Computed values

| Crystal | Symmetry | System | Method | Remark | Result |
|---|---|---|---|---|---|
| reaction 5 NiAl(s) + Ni(PF3)4(g) → 4 AlF3(s) + 3 Ni2P(s) + AlP(s) | - | - | rev-vdW-DF2 | this method missed its lab check, putting depositions too far uphill | Gibbs free energy of reaction at 200 °C and 1 bar partial pressure of each gas -17.05 eV; Gibbs free energy of reaction at 300 °C and 1 bar partial pressure of each gas -16.72 eV; Gibbs free energy of reaction at 400 °C and 1 bar partial pressure of each gas -16.39 eV |
| monoclinic HfO$_2$ | - | (V$_\text{O}$–Zr$_\text{Hf}$) defect complex, charge -1, spin 1/2, on the O site with 4 Hf at a mean 2.20 Å, about C1 symmetry, nucleus: Hf with 6 O at 2.02 to 2.28 Å, 3.28 Å from the atom with the most spin | PBEsol on HSE06 geometries | hardly checked against measurements for such a metal; the orbital term is left out, and may be large; the isotropic part lacks core polarization | ¹⁷⁷Hf Fermi contact hyperfine interaction 2.21 MHz; axial part (A∥ − A$_{iso}$)/2 of the ¹⁷⁷Hf hyperfine tensor -2.49 MHz |
| CoCp(CO)2 adsorbed on Si(111), with one Cl on each top Si atom | - | molecularly adsorbed at 0.87 per nm² | r2SCAN+rVV10 | - | deformation energy of the substrate 0.00 eV; adsorbate distortion energy 0.00 eV; interaction energy between the distorted adsorbate and distorted surface -0.43 eV; adsorption energy contribution from nonlocal vdW correlation -0.31 eV |
| the reaction Hf(CH3O)(MeCp)2(CH2)* → Hf(CH3O)(MeCp)2* + CH2* on Hf/N-terminated HfN(100) | - | - | RPBE//rev-vdW-DF2 | this method puts whole depositions too far uphill | reaction energy for separately adsorbed reactants and products 0.73 eV |
| hydrogen-terminated germanium (111) with one Ge-H bond per top-layer atom | - | etch step (*Ge)GeF3 + HF(g) + H2O(g) → *GeH + GeF4(g) + H2O(g) (HF breaking the last Ge-Ge back bond, with H2O as the proton's relay; once the site has reacted with 2 HF), supercell cross-section 1.25 nm² | r2SCAN+rVV10 | not checked against measurements; may include the relief of strain in an etched pit; other bonds change too; the product probably lies well above its usual form | overall reaction energy (isolated reactants to isolated products) 1.37 eV |
| short-circuited CoSi$_2$(001)/Hf$_{0.5}$Zr$_{0.5}$O$_2$(001)/CoSi$_2$(001) capacitor with a ferroelectric Pca2_1 film and Si-terminated electrodes | - | 8 cation planes thick, ordered alloy, fluorite-type CoSi2 strained to fit the film, abrupt single-domain model, polarization counted from cubic fluorite, with 1/2 O removed for each outermost cation at its top interface, polarized toward the top interface | PBEsol on r2SCAN+rVV10 geometries | the same calculation in HSE06 missed its lab check; the electrode is strained by up to 5.1% | electron barrier height for polarization directed away from the interface 1.26 eV; φ$_{Bn}$ at the interface where P points from the film into the electrode 1.12 eV; E$_F$ − E$_V$ at the interface that the polarisation points away from 2.76 eV; hole SBH at the interface on the head side of the polarization vector 2.90 eV |
| theta-Al$_2$O$_3$ | - | (N$_\text{O}$–Ga$_\text{Al}$) defect complex, charge 0, spin 1/2, on the Al site with 4 O at a mean 1.77 Å and the O site with 3 Al at a mean 1.79 Å, about C1 symmetry, nucleus: Al with 5 O at 1.88 to 2.02 Å and 1 N at 1.90 Å, 1.9 Å from the atom with the most spin | HSE | - | aluminum-27 nuclear quadrupole coupling eQV_zz/h -7.77 MHz; quadrupolar asymmetry parameter η$_Q$ 0.58; spin density integrated over the atom's Voronoi cell -0.002 electrons; atomic s spin population ρ$_s$ (PAW sphere) -0.003 electrons; p-projected spin magnetization within the atom's PAW sphere -0.004 electrons; d-projected spin magnetization within the atom's PAW sphere 0.001 electrons |
| diffusion of the interstitial B along the Σ5 (210)[001] symmetric tilt grain boundary in fluorite NiSi2 | - | - | RPBE | not checked against measurements; a path might leave an antisite behind; some host atoms leave their sites in the lowest form | lowest-direction migration energy relative to bulk 1.32 eV; migration barrier in the easiest direction minus the bulk's, plus the segregation energy -1.63 eV |
| 4H-SiC | P6$_3$mc, hexagonal | Y$_\text{Si}$, quasi-cubic Si site, spin moment 0 μB in charge state +1 and 1 μB in charge state 0 | DD-r2SCAN | the spin is unsure; may be a broken-symmetry spin state; such values missed their lab check | relaxation energy in charge state +1, from the equilibrium geometry of charge state 0 0.43 eV; S$_{HR}$ in charge state +1, from the geometry of charge state 0 10; effective vibrational quantum ħΩ at charge +1 along the generalized coordinate Q between charge states +1 and 0 35 meV; relaxation energy in charge state 0, from the equilibrium geometry of charge state +1 0.43 eV; S$_{HR}$ in charge state 0, from the geometry of charge state +1 10; effective vibrational quantum ħΩ at charge 0 along the generalized coordinate Q between charge states +1 and 0 36 meV |
| gas-phase dissociative electron attachment e⁻ + MoCl(NCMe)2 → MoCl(NCMe)⁻ (rearranged) + MeCN | - | NCMe: acetonitrile | CCSD(T)//ωB97X-D3(BJ) | not checked against measurements; some of this molecule's thresholds have a large triples correction | thermodynamic threshold (T = 0 K) 0.36 eV |
| aluminum-doped tetragonal Hf$_{0.25}$Zr$_{0.75}$O$_2$ (space group P42/nmc) with Al on 12.5% of its cation sites and compensating vacancies on 3.12% of its O sites | - | σ = 0, single SQS configuration, Zr$_{21}$Hf$_7$Al$_4$O$_{62}$ | HSE | not checked against measurements; the tetragonal cell is distorted, and is tetragonal only on average | computed bandgap (counting any defect levels) 5.5 eV |
| rutile TiO$_2$ | P4$_2$/mnm, tetragonal | Rh$_\text{Ti}$, charge +1, spin 1, about Cs symmetry, nucleus: O with 1 Rh at 1.82 Å and 2 Ti at 2.15 to 2.16 Å, 1.82 Å from the atom with the most spin | HSE | - | p-projected spin magnetization within the atom's PAW sphere 0.349 electrons |
| Si–C cleavage reaction Si(OH)F$_2$–CH$_3$ + OH⁻ + N(CH$_3$)$_4$⁺ in water (cluster model of low-κ OSG) | - | 1 M pre-complexed etchant, +3 explicit H2O, associative route | r2SCAN-D4/SMD//B3LYP-D4 | this method missed its lab check | ΔG‡ at 25 °C (maximum rise in G from the reactants or any prior minimum) 131.8 kJ/mol; log₁₀(k$_{TST}$/s⁻¹) per bond (25 °C, [preassociated etchant] = 1 M) -10.3 |
| gaseous Sc(tBu)Cl2 | - | name: (tert-butyl)dichloroscandium | binary-encounter-Bethe (BEB) theory on Hartree-Fock orbitals with an ωB97M-V threshold | not checked against measurements | peak electron-impact TICS 20.0 Å²; electron energy at the ionization cross section maximum 72 eV |
| Bi-doped Σ9 (221)[1-10] symmetric tilt grain boundary in bcc Mo | - | solute swapped for a Mo atom 0.8 Å from the plane of the boundary, one per 0.89 nm² of boundary area | r²SCAN | this method missed its lab check | solute segregation energy, referenced to a substitutional site in bulk Mo (negative values favour segregation) -1.22 eV |
| gaseous IrCp(OH2) | - | name: aqua(cyclopentadienyl)iridium | G0W0@ωB97X-D3(BJ)//ωB97X-D3(BJ) | not checked against measurements; a ground state's spin is unsure | ionisation energy of occupied level 19, counted from the highest, degenerate levels grouped 22.2 eV; ionisation energy of occupied level 20, counted from the highest, degenerate levels grouped 26.6 eV; ionisation energy of occupied level 21, counted from the highest, degenerate levels grouped 34.0 eV |
| Rh(CH$_2$CHCH$_2$)(CO)$_2$ on Rh(111) with 7.9 preadsorbed CO per nm² | - | cell cross-section 1.01 nm^2 | RPBE//rev-vdW-DF2 | the same calculation in rev-vdW-DF2 missed its lab check on clean surfaces | adsorption energy E$_{ads}$ (negative = bound) 0.50 eV; weakening of adsorption relative to the clean surface (positive if weaker) 2.12 eV |
| Si0.5Ge0.5(100), with OH on each dimer's Si and H on its Ge, on alternate sides of the row | - | band of the bend of GeH bonded to three Si (2 modes per cell) at the reacting site before the step O-H* + HfCl4 → O-HfCl3* + HCl, 1.2 nm² cell | rev-vdW-DF2 | not checked against measurements; one random arrangement of the alloy | I$_{IR}$ per cell (E ⊥ surface) 0.9 km/mol |
| the gas-phase oxidative addition MoBr4 + H2O → MoH(OH)Br4 | - | - | transition-state theory with Eckart tunneling on PW6B95-D3(BJ)//ωB97X-D3(BJ) | the same calculation in ωB97M-V missed its lab check on rates; a lower saddle may exist; needs a change of spin, so may be far slower; another path, which needs no crossing of spins, may set the rate; may be far slower at low pressure | log₁₀ k$_∞$ at 100 °C (singlet PES, k$_∞$ in cm³ molec⁻¹ s⁻¹) -41.9; log₁₀ k$_∞$ at 200 °C (singlet PES, k$_∞$ in cm³ molec⁻¹ s⁻¹) -35.9; log₁₀ k$_∞$ at 300 °C (singlet PES, k$_∞$ in cm³ molec⁻¹ s⁻¹) -31.9; log₁₀ k$_∞$ at 400 °C (singlet PES, k$_∞$ in cm³ molec⁻¹ s⁻¹) -29.0 |
| baddeleyite (ZrO$_2$) | - | (Sc$_\text{Zr}$–Nb$_\text{Zr}$) defect complex, charge +1, spin 1/2, about C1 symmetry, nucleus: Zr with 7 O at 2.06 to 2.26 Å, 2.26 Å from the atom with the most spin | PBEsol on HSE06 geometries | a lower, rearranged state exists | quadrupole interaction constant eQV_zz/h for zirconium-91 -30.4 MHz; spin density integrated over the atom's Voronoi cell -0.010 electrons |
| amorphous indium-zinc oxide (1:2 In:Zn) | - | mean spectrum of 8 random O atoms, quenched sample no. 2, free of defects, convolved with a 1 eV broadening function, energies calibrated on the observed peak of ZnO | r2SCAN with half a core hole | such values missed their lab check; a learned potential made the glass | O K-edge onset energy (σ = 0.25 Mb) 531.64 eV; O K-edge XAS centroid (528–548 eV) 538.56 eV; position of the 1st of 2 absorption peaks at the O K edge 534.0 eV; energy of the 2nd of 2 peaks in the O K-edge XANES 537.3 eV |
| interstitial hydrogen near the interface of SiO$_2$ with Si$_{0.75}$Ge$_{0.25}$(110) pseudomorphically strained to Si | - | amorphous SiO$_2$ layer, 0.4 Å away from interface 1, bonded to 1 silicon atom(s) when the charge is +1 and 1 when it is -1 | HISS | one site in one model; shallow levels aren't counted; its rebonding leaves an atom further out short of a bond | equilibrium trap charge state with the Fermi level at E$_v$ of Si$_{0.75}$Ge$_{0.25}$ 1 e; stable charge q at the Si$_{0.75}$Ge$_{0.25}$ conduction-band edge Fermi level position -1 e |
| ligand-exchange intermediate for Ta(CH$_3$)F$_4$(g) + Al(CH$_3$)$_3$(g) → Ta(CH$_3$)$_2$F$_3$(g) + Al(CH$_3$)$_2$F(g) | - | in the singlet state, with the new bonds and those yet to be cleaved | r2SCAN-D4//ωB97X-D3(BJ) | not checked against measurements | relative enthalpy ΔH at 298 K (isolated reactants taken as zero) -87.9 kJ/mol |
| perovskite BaTiO3 with 4 Y for Ba and 4 Al for Ti in 8 formula units | - | one quasi-random cell, stress-free, space group P1 | r2SCAN+rVV10 | not checked against measurements | O contribution to the valence band maximum 0.94; Ti contribution to the conduction band minimum 0.88; O contribution to the conduction band minimum 0.09 |